Calculated properties

## ordered GaP0.5Sb0.5 (space group R-3m), (11-20)-oriented surface, 7.4 Å thick film
PET-OMat-S (machine-learned potential) results
surface energy σ: 0.4 J/m²

## Sr2LaTaAs4 (space group C2/m), (100) surface, 14.3 Å film
r2SCAN results
remark: doubtful: it includes the strain energy of another functional's geometry
surface energy σ: 1.2 J/m²

## TiSiO4 (space group Cmmm), (010)-oriented surface, 9.4 Å thick film
rigid-ion Morse (force field) results
surface energy σ: 1.8 J/m²

## rutile MgF2, (001)-oriented surface, 7.5 Å thick film
LDA results
surface energy σ: 1.3 J/m²

## Cd2ZnS2Se (space group Imm2), (100)-oriented surface, 6.1 Å thick film
WC results
remark: doubtful: it includes the strain energy of another functional's geometry
surface energy σ: 0.5 J/m²

## ordered Mg0.6Zn0.4O (space group C2/m), (100)-oriented surface, 8.6 Å thick film
r2SCAN results
surface energy σ: 2.9 J/m²

## Pb3Si5 (space group R3m), (11-20)-oriented surface, 10.7 Å thick film
LDA results
remark: doubtful: it includes the strain energy of another functional's geometry
surface energy σ: 0.9 J/m²

## Ge2SiC (space group R3m), (11-20)-oriented surface, 8.8 Å thick film
PET-OMAD-S (machine-learned potential) results
surface energy σ: 0.9 J/m²